Crystal & Space group & Method & Result \\
\hline
MgIr4Zn2Ga & No. 123 & r2SCAN & crystallographic density Dx 14.91 g cm⁻³; mean distance to the closest neighbouring atom 2.607 Å; lattice parameter a 4.273 Å; length of lattice vector c 6.062 Å; mean distance d_avg of the 12 nearest atoms from the Ir site 2.747 Å \\
B5N3Sb2 & No. 44 & r2SCAN & crystallographic density Dx 5.084 g cm⁻³; mean distance to the closest neighbouring atom 1.719 Å; lattice parameter a 2.780 Å; lattice parameter b 21.33 Å; length of lattice vector c 3.740 Å; mean distance d_avg of the 4 nearest atoms from the Sb site 2.480 Å \\
Cd2Be4SOTe4 & No. 5 & r2SCAN & crystallographic density Dx 5.119 g cm⁻³; mean distance to the closest neighbouring atom 2.222 Å; lattice parameter a 5.646 Å; lattice parameter b 16.73 Å; length of lattice vector c 5.625 Å; conventional unit-cell parameter β 90.07 ° \\
AlRhF6 & No. 148 & r2SCAN & crystallographic density Dx 4.555 g cm⁻³; mean distance to the closest neighbouring atom 1.829 Å; lattice parameter a 4.850 Å; length of lattice vector c 13.09 Å; mean distance d_avg of the 6 nearest atoms from the Al site 1.807 Å \\